DFT results

With MS2, we obtain for Ba2 Cu2 S1 Se1 Te1 in Cm, #8 (remark: doubtful: it includes the strain energy of another functional's geometry) a ΔE_mix vs. C2/m Ba2Cu2SSe2 and C2/m Ba2Cu2STe2 of 6.560 meV per atom.